Computed values

| formula | symmetry | case | theory | remark | result |
|---|---|---|---|---|---|
| cubic tungsten (W) | Pm$\bar{3}$n, cubic | Si interstitial defect | r²SCAN | - | Bader charge of Si 0.00 e; magnetic moment of Si 0 μB; relaxation volume 17.2 Å³; shortest Si-W distance 2.19 Å |
| 4H-silicon carbide | P6$_{3}$mc, hexagonal | Au interstitial defect, 4H polytype, charge -1, on the Si site with 4 C at 1.88 to 1.89 Å, atom: Si with 3 C at 1.86 to 1.98 Å, 1 Au at 2.27 Å and 5 Si at 2.34 to 2.48 Å, part of the defect | r²SCAN | - | Bader charge of Si (ground state) 1.69 e |
| pristine hexagonal La$_{2}$O$_{3}$(0001) | - | Si atom (in Cl2HSi; bonded to H and 2 Cl, and to O of the surface) of reacted SiHCl3 (split into Cl2HSi (on La and O) and Cl (on La)), surface concentration Γ = 0.83 nm⁻² | r2SCAN on r2SCAN+rVV10 geometries | other products may be lower | Bader charge of Si (ground state) 2.89 e |
| hydrogen-passivated Si(111) surface with one H per outermost Si atom | - | surface Si atom (bonded to H and 3 Si, and to B of the adsorbate; level with the adsorbate-free surface's top heavy atom) beside intact adsorbed BH3, surface concentration Γ = 0.87 nm⁻² | r2SCAN on r2SCAN+rVV10 geometries | - | Bader charge of Si (ground state) 0.52 e; Bader charge of Si (with the core hole, counting its charge) -0.75 e |
| α-cristobalite SiO$_{2}$(101) with OSiMe3 and OH coverages of 2.4 and 2.4 nm⁻² | - | Si atom (in a molecule with no bond to the surface; bonded to 3 O and C) of intact adsorbed (3-aminopropyl)triethoxysilane, surface concentration Γ = 0.61 nm⁻² | r2SCAN on r2SCAN+rVV10 geometries | one of several forms of this termination | Bader charge of Si (ground state) 3.09 e; Bader charge of Si (with the core hole, counting its charge) 2.95 e; adsorbate's gain of Bader electrons with the core hole (which overstates the charge transfer) 0.07 |
| beta-Si3N4 | P63/m | Mg on Si's site next to Si on N's site, charge +3, on the N site with 3 Si at 1.73 to 1.74 Å | r²SCAN | the vacancy's electrons may be shared out unevenly | Bader charge of Si (one atom 2.1 Å from the defect's centre) 2.27 e; Bader charge of Si (one atom 2.2 Å from the defect's centre) 2.28 e; Bader charge of N (mean over 2 atoms 2.4 Å from the defect's centre) -2.33 e; Bader charge of N (one atom 2.5 Å from the defect's centre) -2.33 e; Bader charge of N (one atom 2.6 Å from the defect's centre) -2.32 e; Bader charge of Si (one atom 2.6 Å from the defect's centre) 3.04 e |
| hydroxylated α-Al2O3(0001), with 15.3 bridging OH per nm² | - | Si atom (in a molecule with no bond to the surface; bonded to 4 O) of intact adsorbed Si(OEt)4, coverage 0.73 per nm² | r2SCAN on r2SCAN+rVV10 geometries | - | Bader charge of Si (ground state) 3.20 e; Bader charge of Si (with the core hole, counting its charge) 3.41 e; adsorbate's gain of Bader electrons with the core hole (which overstates the charge transfer) 0.06 |
| bare CoSi2(111), ending in a Si-Co-Si trilayer | - | surface Si atom (bonded to 3 Co and 2 Si, and to Cl of the adsorbate; level with the adsorbate-free surface's top heavy atom) beside intact adsorbed MoOCl4, coverage 0.91 per nm² | r2SCAN on r2SCAN+rVV10 geometries | partly dissociated, with a bond stretched by over 18%; at best metastable, as a reacted form is lower | Bader charge of Si (ground state) 0.86 e; Bader charge of Si (with the core hole, counting its charge) -0.04 e |